Task: estimate the r²SCAN result for Li3PS4 (#215).
Answer: formation energy -1.07 eV atom⁻¹